With r2SCAN molecular dynamics, we obtain for the recoil ejection of Cl from the surface of rearranged form of amorphous Al2O3 with OH, then modified (added HCl: 3.6 per nm²) (kick along the outward normal to the Cl atom, which has no covalent bonds to the surface and is outermost, 1.11 nm² cell at 0 K, one trajectory after a recoil of 6.957 eV) (remark: a learned potential made the glass) a mag. moment on the Cl (atomic spheres, 68.68 fs) of 0.00 μ_B, a mag. moment on the Cl (atomic spheres, 82.18 fs) of 0.00 μ_B and a mag. moment on the Cl (atomic spheres, 95.68 fs) of 0.00 μ_B.